Simulation summary

According to r2SCAN meta-GGA, LiAmCl4 (space group I41/a) has an other spins edge below the valence band top of 1.01 eV and an other spins edge above the conduction band bottom of 2.68 eV.
According to r2SCAN meta-GGA, CaSiO3 (space group C2/c) has an electron density of states mass of 0.48 m_e, an effective density of conduction states at 300 K of 8.2e+18 per cm³, a distance to the next conduction band of 1.53 eV, a hole mass of 3.4 m_e, a hole density of states mass of 3.4 m_e and an effective density of valence states at 300 K of 1.5e+20 per cm³.
At the r²SCAN+rVV10 level, C3H11Br3InNSi (space group P21/c) shows an energy above hull of 51 meV/atom, a cohesive energy of 3.73 eV/atom and a density of 2.61 g/cm³.
At the r2SCAN meta-GGA level, LaPt7Sb2P2 (space group I4/mmm) shows an energy of formation of -0.65 eV per atom.
According to r2SCAN meta-GGA, CsK2Mg3H9 (space group R-3m) has a calculated band gap of 3.27 eV.
At the r2SCAN meta-GGA level, ordered Mg0.2Zn0.8Pd (space group P4/mmm) (remark: metallic, and in good metals electrons carry most of the heat) shows a bulk over shear modulus of 2.66, a longitudinal sound speed of 4.79 km/s, a transverse sound speed of 2.40 km/s, a mean sound speed of 2.69 km/s, a Debye temperature of 330 K and a minimum lattice thermal conductivity of 0.91 W/(m K).
At the r2SCAN meta-GGA level, TaPd4Pt (space group C2/m) shows a resistivity times mean free path along worst axis of 12.7 ×10⁻¹⁶ Ω m².
According to r2SCAN meta-GGA, BaBeP2O7 (space group P-1) has a mean Bader charge (Ba) of 1.71 e, a mean Bader charge (Be) of 1.78 e, a mean Bader charge (P) of 3.88 e and a mean Bader charge (O) of -1.61 e.
According to r²SCAN+U, AgMnF6 (space group I4/mmm) has a gap slope with pressure of -67.8 meV/GPa, a calculated gap slope with log volume of 4.56 eV, a calculated least direct gap slope with log volume of 4.36 eV, a log moment slope with log volume of -0.01 and a hydrostatic bulk modulus of 67.3 GPa.
At the r²SCAN+rVV10 level, CuI (space group P3m1) shows a distance to the next valence band of 0.00 eV.
According to r2SCAN meta-GGA, LaRhPdP2 (space group P4/nmm) has an electrons per atom (filled shells, Pd 4d) of 9.2, a band centre from the Fermi level (filled shells, Pd 4d) of -3.29 eV, an electrons per atom (filled shells, P 3p) of 3.6 and a band centre from the Fermi level (filled shells, P 3p) of -4.08 eV.
At the r2SCAN meta-GGA level, Mg6RuGa2 (space group P-62m) (remark: metallic, and in good metals electrons carry most of the heat) shows a bulk over shear modulus of 1.60, a longitudinal sound speed of 5.40 km/s, a transverse sound speed of 3.15 km/s, a mean sound speed of 3.49 km/s, a Debye temperature of 392 K and a minimum lattice thermal conductivity of 0.93 W/(m K).